Within PBEsol, cubic Na₃SbS₄ is found to have a density of 2.95 g/cm³.
Within r²SCAN, Cs₂BiReO₆ (space group #160) is found to have a density of 7.28 g/cm³, an energy above competing phases of 114 meV/atom and a cohesive energy of 4.54 eV/atom.
YAuGe (space group #187) was studied in BEEF-vdW, where its density equals 9.24 g/cm³ and its states at Fermi level equals 0.14 per eV per atom.
V₂O₅ (space group #5) was studied in r²SCAN, where its density equals 3.72 g/cm³, its energy above competing phases equals 58 meV/atom and its cohesive energy equals 5.78 eV/atom. Measurements on V2O5 (Pmmn) find a cohesive energy of 5.56 eV per atom. Measurements on V2O5 (orthorhombic, Pmmn) find a density of 3.36 g/cm³.
Within r²SCAN, CaMg₂GaN₃ (space group #8) is found to have a density of 3.53 g/cm³, an energy above competing phases of 105 meV/atom and a cohesive energy of 4.04 eV/atom.
Li₂Cr₂O₇ (space group #12) was studied in r²SCAN, where its density equals 2.75 g/cm³, its energy above competing phases equals 23 meV/atom and its cohesive energy equals 4.69 eV/atom.
ScIrGe (space group #189) was studied in r2SCAN+rVV10, where its density equals 10.55 g/cm³, its cohesive energy equals 6.32 eV/atom and its states at Fermi level equals 0.28 per eV per atom.
Within r²SCAN, Li2LaSiN3 (space group C2/m) is found to have a density of 4.10 g/cm³, an energy above competing phases of 128 meV/atom and a cohesive energy of 4.87 eV/atom.
Si₄OCl₄ (space group #6) was studied in r2SCAN+D4, where its density equals 2.05 g/cm³ and its energy above competing phases equals 161 meV/atom.
TcPtB (space group #166) was studied in r²SCAN, where its density equals 14.04 g/cm³, its energy above competing phases equals 46 meV/atom, its cohesive energy equals 6.35 eV/atom and its states at Fermi level equals 0.77 per eV per atom.
Within r²SCAN, vysotskite (PdS) is found to have a density of 6.61 g/cm³, an energy above competing phases of -128 meV/atom and a cohesive energy of 3.99 eV/atom. When it is measured, the density is 6.731 g/cm³ (vysotskite, from unit cell) and the cohesive energy is 724 kJ/mol, or 3.75 eV per atom (heats of formation).
Within r²SCAN, SrZn2O3 (space group Immm) is found to have a density of 5.99 g/cm³, an energy above competing phases of 33 meV/atom and a cohesive energy of 4.27 eV/atom.
Within r²SCAN, SrBe₃O₄ (space group #146) is found to have a density of 3.62 g/cm³, an energy above competing phases of 83 meV/atom and a cohesive energy of 5.98 eV/atom.
Li₄ThGe₂ (space group #166) was studied in r²SCAN, where its density equals 5.11 g/cm³, its energy above competing phases equals -36 meV/atom, its cohesive energy equals 3.40 eV/atom and its states at Fermi level equals 0.12 per eV per atom.
ScNbB₄ (space group #71) was studied in r²SCAN, where its density equals 5.30 g/cm³, its energy above competing phases equals -27 meV/atom, its cohesive energy equals 6.83 eV/atom and its states at Fermi level equals 0.13 per eV per atom.
Within r2SCAN+rVV10, SnS₂ (space group #58) is found to have a density of 4.51 g/cm³, an energy above competing phases of 148 meV/atom and a cohesive energy of 3.58 eV/atom. When SnS2 (P-3m1) is measured, the density is 4.5 g/cm³ (288 to 298 K) and the cohesive energy is 3.49 eV per atom (heats of formation).
Within r2SCAN+rVV10, InTaSe₂ (space group #187) is found to have a density of 8.40 g/cm³, an energy above competing phases of 26 meV/atom, a cohesive energy of 4.82 eV/atom and a states at Fermi level of 0.46 per eV per atom.
Within r²SCAN, MgZr2Tl (space group Fm-3m) is found to have a density of 7.72 g/cm³, an energy above competing phases of 162 meV/atom, a cohesive energy of 3.79 eV/atom and a states at Fermi level of 0.92 per eV per atom.
Mo₂O₆·H₂O (space group #9) was studied in r²SCAN, where its density equals 3.72 g/cm³, its energy above competing phases equals 46 meV/atom and its cohesive energy equals 5.00 eV/atom.
Within PBE, BaSrAl₄ (space group #216) is found to have a density of 3.73 g/cm³, an energy above competing phases of 28 meV/atom, a cohesive energy of 3.10 eV/atom and a states at Fermi level of 0.54 per eV per atom.
Ca₂Os₂I (space group #194) was studied in r2SCAN+rVV10, where its density equals 7.41 g/cm³, its energy above competing phases equals -4 meV/atom, its cohesive energy equals 5.17 eV/atom and its states at Fermi level equals 0.22 per eV per atom.
NaTl2GaF6 (space group Fm-3m) was studied in r²SCAN, where its density equals 6.89 g/cm³, its energy above competing phases equals -34 meV/atom and its cohesive energy equals 3.95 eV/atom.
LaAgGa (space group #109) was studied in r²SCAN, where its density equals 6.99 g/cm³, its energy above competing phases equals 84 meV/atom, its cohesive energy equals 3.69 eV/atom and its states at Fermi level equals 0.74 per eV per atom.
GaPO₄ (space group #9) was studied in r²SCAN, where its density equals 3.01 g/cm³, its energy above competing phases equals 12 meV/atom and its cohesive energy equals 5.23 eV/atom. In the lab, GaPO4 (trigonal, P3121) shows a density of 3.567 g/cm³.
Within r²SCAN, Rb₄(NO₂)I₃ (space group #5) is found to have a density of 3.29 g/cm³, an energy above competing phases of 5 meV/atom and a cohesive energy of 3.14 eV/atom.
Pd₅CdSe (space group #123) was studied in r²SCAN, where its density equals 10.47 g/cm³, its energy above competing phases equals -31 meV/atom, its cohesive energy equals 3.76 eV/atom and its states at Fermi level equals 0.34 per eV per atom.
Within PBEsol, NaMgCoH₆ (space group #216) is found to have a density of 2.66 g/cm³.
thortveitite-type Cd₂As₂O₇ (space group #12) was studied in r²SCAN, where its density equals 5.34 g/cm³, its energy above competing phases equals 0 meV/atom and its cohesive energy equals 3.94 eV/atom.
Within r²SCAN, BiAuO2 (space group Cmcm) is found to have a density of 10.26 g/cm³, an energy above competing phases of 259 meV/atom and a cohesive energy of 3.45 eV/atom.
Within r²SCAN, SmSiBO₅ (space group #144) is found to have a density of 5.14 g/cm³ and an energy above competing phases of -10 meV/atom.
Within r²SCAN, CsAu₃ (space group #148) is found to have a density of 9.18 g/cm³, an energy above competing phases of 71 meV/atom, a cohesive energy of 2.94 eV/atom and a states at Fermi level of 0.21 per eV per atom.
LuCuSn (space group #186) was studied in r²SCAN, where its density equals 9.65 g/cm³, its energy above competing phases equals 13 meV/atom and its states at Fermi level equals 0.12 per eV per atom.